- 6.5 O atoms nm⁻² on initially bare Si<sub>0.5</sub>Ge<sub>0.5</sub>(100) with p(2×2) buckled dimers, in-plane supercell area: 1.23 nm2: rev-vdW-DF2//r2SCAN+rVV10 (remark: a rebuilt layer, which a real surface needn't reach; one random arrangement of the alloy; r2SCAN+rVV10 missed its lab check on level shifts) vacuum level shift relative to the unmodified surface, referenced to the electrostatic potential deep in the slab -0.41 eV
- amorphous Ga-Zn-O with Ga:Zn = 1:1, Ga atom (bonded to 4 O at 1.81 to 1.91 Å), quenched structure 4, no defects: r2SCAN with semicore states (remark: such values missed their lab check; a learned potential made the glass) C_Q(⁷¹Ga) 20.7 MHz
- interstitial H in amorphous In-Si oxide (In:Si = 14:1), 152-atom sample no. 4: DD-PBE0 (remark: a learned potential made the glass; not checked against measurements) position of the (+1/-1) defect level below the bottom of the conduction band (energetically most favourable site for each charge, hydride centres only at -1) -1.12 eV, depth of the thermodynamic transition level ε(+1/-1) below the CBM, using the most stable site for each charge -0.59 eV
- bare (100) face of TiN, Si atom (in C4H12NSi; bonded to 2 H and N, and to N of the surface) of the adsorbed product of the step SiH2(NHtBu)2 → SiH2(NHtBu)* + NHtBu*, coverage 0.86 × 10¹⁴ cm⁻²: r2SCAN on r2SCAN+rVV10 geometries (remark: the program warned about the relaxation's electronic state; the product may have lower forms; the hole is probably overscreened in this small cell) final-state partial charge on Si from Bader analysis, including the charge of the core hole 2.13 e, core-hole-induced increase in the adsorbate's Bader electron count (overestimates CT) 0.85
- amorphous indium gallium zinc oxide with an atomic ratio of In:Ga:Zn = 2:1:3, O atom (bonded to 3 In; 3.31 Å from the defect) at an O vacancy (charge +2; the missing O was bonded to 2 In and 2 Zn; nearest metals In at 2.4 Å, In at 2.4 Å, Zn at 2.6 Å, Zn at 3.4 Å and Zn at 3.5 Å): r²SCAN (remark: such values missed their lab check; a learned potential made the glass) oxygen-17 quadrupolar coupling C_Q 6.04 MHz, quadrupolar asymmetry parameter η<sub>Q</sub> 0.80
- SiOₓ glass (x = 1.5, simulated as Si<sub>44</sub>O<sub>66</sub>), reaction Si-O + HCl → Si-Cl + H-O of one molecule with one Si-O bond, at one 1.66 Å bond picked for a low transition state, with the attacked Si bonded to 2 O and 2 Si, and the leaving O to 2 Si at an angle of 145° to the bond, at the transition state: r2SCAN+rVV10 (remark: the glass is a bond-switching model) Bader effective charge of the Si being attacked 1.64 e, Bader charge q(O) of the leaving atom -1.49 e, Bader charge of the molecule-derived Cl -0.72 e, partial charge (Bader) on the transferred H 0.66 e
- bare (110) face of RuAl, C atom (bonded to O and 2 C) of intact adsorbed phenol, coverage 1.00 × 10¹⁴ cm⁻²: RPBE ΔSCF on r2SCAN+rVV10 geometries (remark: not checked against measurements) core-level C 1s binding-energy shift (relative to C bonded to O and 2 C in gaseous phenol, after adding the adsorbate-free surface's work function) -1.58 eV
- aqueous-phase reaction Si(OH)<sub>3</sub>-Si(SiH<sub>3</sub>)<sub>2</sub>GeH<sub>3</sub> + H2O (Si–Si cleavage, SiGe cluster model), in neat water with 3 additional explicit waters, associative route: B3LYP-D4/C-PCM (remark: this method missed its lab check) Gibbs free energy rise ΔG (25 °C, between the two barrier-defining points of ωB97M-V) 75.4 kJ mol⁻¹
- gas-phase dissociative ionization e⁻ + Ti(NMe2)3(OSiH3) → Ti(NMe2)2(OSiH3)⁺ + NMe2 + 2 e⁻: PBE0-D3(BJ)//ωB97X-D3(BJ) (remark: not checked against measurements) thermodynamic threshold (T = 0 K) 9.29 eV
- reaction RhCl(CO)<sub>2</sub>* → Rh(CO)<sub>2</sub>* + Cl* on Si-terminated MnP-type RhSi(011) (axes b < a < c) precovered with 12.6 Si per nm², periodic surface cell of 1.58 square nanometres: harmonic transition-state theory on RPBE//rev-vdW-DF2 (remark: the surface itself rearranges; an adsorbed state may be short-lived; it may split as it lands; the saddle has no imaginary mode on a rigid slab; the search may have missed a lower arrangement of the layer; the saddle is mainly another motion than the bond's breaking; may be too fast, as any rise to the separated fragments isn't counted) 200 °C forward rate constant, log10(k/s⁻¹) 11.2, 300 °C forward rate constant, log10(k/s⁻¹) 11.4, 400 °C forward rate constant, log10(k/s⁻¹) 11.6
- Cu on the Ni site at the (111) twin boundary in MnP-type NiSi, A = 1.14 nm² per solute: RPBE (remark: not checked against measurements) energy change on moving the solute from a substitutional site in bulk NiSi to the most stable segregation site -0.49 eV
- Ge(100)-(2×1), with one F on each dimer atom, etch step (*Ge)2(*GeF)GeF + F(g) → (*Ge)2GeF2 + *GeF• (F• breaking the Ge-Ge dimer bond), 1.28 nm² cell: r2SCAN+rVV10 (remark: this method missed its lab check on barriers; no saddle was found; semilocal DFT tends to lower or remove radicals' barriers) E<sub>TS</sub> − E<sub>IS</sub> 0.00 eV